First-principles data

According to GAM, CaLaSi2 in Cmcm has a near-Fermi-level density of states (DOS, window half-width ≈ 0.2 eV) of 0.655 states/eV per atom.
According to LDA, In4Pd in P4/nbm has a near-Fermi-level density of states (DOS, window half-width ≈ 0.2 eV) of 0.385 states/eV per atom.
At the AM05 level, the (001) surface plane of MoW6 in Fmmm (15.6-Å-thick slab) shows a near-Fermi-level density of states (DOS, window half-width ≈ 0.2 eV) of 0.652 states/eV per atom.
According to mBEEF, a free-standing 2D crystal of RhAg2Br6 in P-31m (2 layers thick) has a near-Fermi-level density of states (DOS, window half-width ≈ 0.2 eV) of 1.060 states/eV per atom.